Simulation summary

HSE06 gives Rb2CN2 (C2/m) a computed band gap of 4.30 eV.
r²SCAN0 gives Mg31ZnO32 (Pm-3m) a computed band gap of 7.85 eV.